r²SCAN predicts that Ti$_{3}$Ru$_{5}$Al$_{2}$ (space group P4/mmm) has a V/N of 14.0 Å3/atom.

GGA-PBEsol predicts that Li2GaAlO4 (space group Pmn21) has a V/N of 10.3 Å3/atom.

r²SCAN gives In$_{2}$CuCrS$_{4}$ (space group Amm2) a net magnetic moment μ of 0.60 μB/atom.

optB88-vdW gives TaTi$_{2}$W$_{3}$Al$_{2}$ (space group C2) a V/N of 16.2 Å3/atom.

MACE-MPA-0 (machine-learned potential) predicts that rock-salt barium sulphide has a longitudinal wave speed c$_{L}$ in a polycrystal of 4.335 km s⁻¹, a v$_{t}$ (polycrystal) of 2.478 km s⁻¹ and an elastic Debye temperature θ$_{D}$ of 253.6 K.

GGA-PBEsol predicts that a sheet of ordered As$_{2}$S$_{1.5}$Te$_{1.5}$ (+3% biaxial strain in its plane) (remark: doubtful) has an EA of 5.38 eV.

r²SCAN predicts that ordered Mg$_{0.25}$Cd$_{0.25}$Hg$_{0.5}$Se (space group P3m1) (-3% biaxial strain in the (0001) plane) has a strain perpendicular to the (0001) plane of 2.730 %.

PET-OMat-S (machine-learned potential) gives Li2CN2 (space group I4/mmm) (+0.5% biaxial strain in the (001) plane) a strain-induced change in total energy of 0.127 meV per atom and an average in-plane normal stress (+ tensile, − compressive) of 0.339 GPa.